formula, system, functional, remark, mean length of the N-Ni bonds to the surface [Å], mean length of the C-Si bonds to the surface [Å], mean Bader charge of a molecule's largest adsorbed fragment [e], change in the cell's dipole moment from the uninhibited surface (positive if its positive end points outward) [e Å]
"NiSi(010) (bare, space group Pnma, shortest axis b)", "inhibitor layer of aniline (bound by aniline → C6H6N* + H*), supercell area 1.13 nm², surface density 0.9 molecules per nm²", r²SCAN+rVV10, the slab has a lower form, 2.10, 1.90, -0.64, 0.57